Calculated properties

compound & symmetry & case & theory & defect formation energy [eV] \\
\hline
TaCuAl & Amm2 & neutral aluminum vacancy (next to 2 Al, 4 Cu and 6 Ta), 36-atom supercell, elemental reference states & MACE-MPA-0 (machine-learned potential) & 2.6 \\